Simulation summary

Calculations on Co3PtSi4 [R3] with GFN1-xTB (tight binding) yield a modulus of rigidity (Hill average) of 49.89 GPa, a Young's modulus (Voigt–Reuss–Hill average) of 134.4 GPa, an elastic stiffness c11 of 222.0 GPa, an elastic stiffness c12 of 124.1 GPa, an elastic stiffness c13 of 110.6 GPa and an elastic stiffness c33 of 186.7 GPa.
Calculations on Ti<sub>2</sub>ZrPb<sub>3</sub>O<sub>9</sub> [Cmmm, #65] (under an applied pressure of 6 GPa) with DFT-PBEsol yield a harmonic average of the effective mass of holes over crystal directions of 0.436 m_0.